1. (101) surface of α-cristobalite SiO2 with 4.9 Q³ silanols/nm², band of the O-H stretch of OH bonded to Si (one mode per cell) at the reacting site after the step O-H* + Hf(OiPr)4 → O-Hf(OiPr)3* + iPrOH, 1.6 nm² supercell: rev-vdW-DF2 (remark: not checked against measurements; the product may have lower forms) infrared intensity I⊥ (per cell, field perpendicular to the surface plane) 7.5 km/mol